Simulation summary

F₂HgIRb (P2₁/m, no. 11)
functional: r2SCAN+rVV10
heat of formation: -1.76 eV atom⁻¹

Co2Ge (P4/nmm)
functional: r²SCAN
heat of formation: 0.07 eV atom⁻¹

IrRhScSi₂ (I4̄m2, no. 119)
functional: r²SCAN
heat of formation: -1.08 eV atom⁻¹

Ru2AuGa3 (P4/mmm)
functional: r²SCAN
heat of formation: -0.27 eV atom⁻¹

La3Co2Ga4 (C2/m)
functional: r²SCAN
heat of formation: -0.48 eV atom⁻¹

Ca2Zn4Ga3Si (P-4m2)
functional: r²SCAN
heat of formation: -0.35 eV atom⁻¹

TiVPtZn (F-43m)
functional: r²SCAN
heat of formation: -0.65 eV atom⁻¹

Ni2B (C2/m)
functional: r²SCAN
heat of formation: -0.23 eV atom⁻¹
observed: Ni2B (tetragonal, I4/mcm): formation enthalpy -63.8 kJ/mol (298 K)

Ge₂O₇Pr₂ (P1, no. 1)
functional: r²SCAN
heat of formation: -2.75 eV atom⁻¹

Rb3Na2MgF9 (P-3m1)
functional: r²SCAN
heat of formation: -2.72 eV atom⁻¹

CoF₈Ni₃ (C222, no. 21)
functional: r2SCAN+U
heat of formation: -2.22 eV atom⁻¹

C₂CrIn₂Ti₃ (P3m1, no. 156)
functional: r²SCAN
heat of formation: -0.59 eV atom⁻¹